{"formula": "SrSnS2F", "sg": "#129", "case": "(100) face, 5.8 Å thick layer", "xc": "r2SCAN", "calculated band gap [eV]": 0.0}
{"formula": "NbVMo3", "sg": "#63", "case": "(001) face, 4.4 Å thick layer", "xc": "HSE06", "calculated band gap [eV]": 0.0}
{"formula": "ordered In0.5Al0.5Se", "sg": "#15", "case": "(001) face, 9.8 Å thick layer", "xc": "r2SCAN", "calculated band gap [eV]": 1.6}
{"formula": "BaMgIn2Ga2", "sg": "#164", "xc": "PBEsol", "calculated band gap [eV]": 0.0}